Computed values

Crystal	Case	Functional	Remark	Surface distortion energy [eV]	Molecular deformation energy on adsorption [eV]	Adsorbate-surface interaction energy relative to the deformed fragments [eV]	ΔEc,nl on adsorption (nonlocal dispersion term) [eV]	Change in zero-point vibrational energy on adsorption [eV]	Highest harmonic ν̃ of the adsorbate [cm^-1]
ZrCl4 adsorbed on bare Si(111), with adatoms and rest atoms (2×2)	0.65 intact molecules per nm²	r²SCAN+rVV10	partly dissociated, with a bond stretched by over 18%; at best metastable, as a reacted form is lower in r2SCAN+rVV10	0.35	2.71	-4.38	-0.43	0.01	403